First-principles data

Crystal	Symmetry	System	Method	Result
GeO2	-	(001) film, about 7 Å thick, with Nb for the outermost Ge	GGA-PBEsol	mean NN distance 1.895 Å; distance between the outermost atomic planes 5.877 Å; dNN between a substituted site and the rest of the film 1.892 Å
ordered NiAs₀.₅Sb₀.₅	P6̄m2, hexagonal	(112̄0) surface, 5.6 Å thin film	GGA-PBEsol	mean NN distance 2.392 Å; geometric slab thickness excluding atomic radii 4.089 Å; minimum nearest-neighbour distance 2.330 Å
Bi1 Li3	P6₃/mmc, hexagonal	(0001) surface, 17.0 Å thin film	GGA-PBE	mean NN distance 2.748 Å; geometric slab thickness excluding atomic radii 15.21 Å; minimum nearest-neighbour distance 2.647 Å
Ag1 S3 Ti3	P6₃/mmc, hexagonal	(0001) surface, 8.9 Å thin film	LDA	mean NN distance 2.341 Å; geometric slab thickness excluding atomic radii 8.575 Å; minimum nearest-neighbour distance 2.254 Å
ordered Mg₀.₅Zn₀.₅O	P3m1, trigonal	(112̄0) surface, 6.5 Å thin film	GGA-PBEsol	mean NN distance 1.908 Å; geometric slab thickness excluding atomic radii 4.999 Å; minimum nearest-neighbour distance 1.868 Å
LiCaMg2	P4/mmm	(110) surface, 5.1 Å film	GGA-PBE	mean NN distance 3.139 Å; geometric slab thickness excluding atomic radii 3.498 Å; minimum nearest-neighbour distance 3.068 Å
ordered Hf₀.₅Zr₀.₅O₂	Pmmn, orthorhombic	(010) surface, 3.6 Å thin film	GGA-PBEsol	mean NN distance 1.979 Å; geometric slab thickness excluding atomic radii 1.896 Å; minimum nearest-neighbour distance 1.973 Å
B1 Ta1	Fm3̄m, cubic	(001) surface, 9.2 Å thin film	GGA-PBE	mean NN distance 2.250 Å; geometric slab thickness excluding atomic radii 7.189 Å; minimum nearest-neighbour distance 2.209 Å
AuCu3	-	(111) film, about 11 Å thick, with Ag for the outermost Cu	GGA-PBEsol	mean NN distance 2.614 Å; distance between the outermost atomic planes 9.194 Å; dNN between a substituted site and the rest of the film 2.646 Å
ordered W₀.₅Mo₀.₅Se₀.₇₅S₀.₂₅Te	-	sheet	r²SCAN	mean NN distance 2.556 Å; distance between the outermost atomic planes 3.515 Å; a-axis length 6.840 Å; b 11.85 Å; mean S–neighbor distance (3 nearest neighbors) 2.422 Å; mean Se–neighbor distance (3 nearest neighbors) 2.557 Å
Ge1 Mg6 Si1 Sn1	Imm2, orthorhombic	(100) surface, 4.6 Å thin film	GGA-PBE	mean NN distance 2.721 Å; geometric slab thickness excluding atomic radii 3.224 Å; minimum nearest-neighbour distance 2.681 Å
Cu2O	Pn-3m	(111) surface, 9.9 Å film	GGA-PBE	mean NN distance 1.858 Å; geometric slab thickness excluding atomic radii 8.848 Å; minimum nearest-neighbour distance 1.830 Å
NbW2S5Se	Cm	sheet, 2 layers	PBE+D3(BJ)	mean NN distance 2.428 Å; distance between the outermost atomic planes 9.349 Å; average spacing between adjacent layers 6.021 Å
CsRbI2	R-3m	(11-20) surface, 13.5 Å film	GGA-PBE	mean NN distance 3.712 Å; geometric slab thickness excluding atomic radii 10.76 Å; minimum nearest-neighbour distance 3.609 Å
CuPt-ordered InP₀.₅As₀.₅	R3m, rhombohedral	(112̄0) surface, 8.4 Å thin film	r²SCAN	mean NN distance 2.556 Å; geometric slab thickness excluding atomic radii 7.076 Å; minimum nearest-neighbour distance 2.522 Å
ordered GaP₀.₅Sb₀.₅	R3m, rhombohedral	(112̄0) surface, 4.1 Å thin film	GGA-PBE	mean NN distance 2.406 Å; geometric slab thickness excluding atomic radii 3.011 Å; minimum nearest-neighbour distance 2.320 Å